Calculated properties

* LaMoN3 (space group Pmc21), [010] axis strained by +1.6%, remaining dimensions unchanged: PBEsol (remark: doubtful) mean electronic relative permittivity 14.59, long-wavelength refractive index (mean over directions) 3.820
* Ag2VPO6 (space group C2/m), under 8 GPa: PBEsol mean electronic relative permittivity 5.747, long-wavelength refractive index (mean over directions) 2.397
* TlIn4IBr4 (space group Imm2): r2SCAN mean electronic relative permittivity 5.806, long-wavelength refractive index (mean over directions) 2.409
* NaAgCaPbCl6 (space group R3): PBEsol+D3(BJ) mean electronic relative permittivity 3.468, long-wavelength refractive index (mean over directions) 1.862, birefringence (extraordinary less ordinary index) -0.002
* Li2ZnBr4 (space group P-42m): SG4 mean electronic relative permittivity 3.081, long-wavelength refractive index (mean over directions) 1.755, birefringence (extraordinary less ordinary index) 0.008
* ZnTe (space group P63mc): AK13 mean electronic relative permittivity 6.977, long-wavelength refractive index (mean over directions) 2.641; vs lab value: ZnTe (F-43m): electronic permittivity = 7.28 (300 K); ZnTe (cubic, F-43m): refractive index = 2.99 (at 633 nm)
* Rb2ZnSnTe4 (space group I-42m): r2SCAN mean electronic relative permittivity 6.415, long-wavelength refractive index (mean over directions) 2.533
* AlAsO4 (space group P2/c): r²SCAN+D3(BJ)-ATM mean electronic relative permittivity 3.709, long-wavelength refractive index (mean over directions) 1.926; vs lab value: AlAsO4 (trigonal, P3121): refractive index = 1.596 (at 589.6 nm)
* MgZnGeSe2S2 (space group C2): PBEsol mean electronic relative permittivity 6.660, long-wavelength refractive index (mean over directions) 2.581
* Rb2KNa3F6 (space group C2): r2SCAN mean electronic relative permittivity 1.921, long-wavelength refractive index (mean over directions) 1.386
* Cs2Rb3AgO2Te (space group Pmm2): r²SCAN+D4 mean electronic relative permittivity 3.352, long-wavelength refractive index (mean over directions) 1.831
* AgAlO2 (space group Pna21): r²SCAN+D4 mean electronic relative permittivity 3.867, long-wavelength refractive index (mean over directions) 1.966